Compound	System	Functional	Remark	C_Q(¹⁷O) [MHz]
a-GaZnO (Ga:Zn = 5:1)	O atom (bonded to 2 Ga and 1 Zn; 3.47 Å from the defect) at interstitial H (charge -1; as a hydroxyl; nearest metals Ga at 2.3 Å, Ga at 2.4 Å, Ga at 2.6 Å, Ga at 2.7 Å and Zn at 3.1 Å)	LAK on r2SCAN geometries	such values missed their lab check; a learned potential made the glass; metals trap two of the electrons	5.84